Calculated properties

Task: estimate the r2SCAN+SOC result for the (11-20) surface of BaSrPtGe in R3m (11.0 Å film).
Answer: workfunction 2.73 eV

Q: What does HSEsol give for BeZnS<sub>2</sub> in Cm?
A: The theoretical E<sub>g</sub> is 3.75 eV.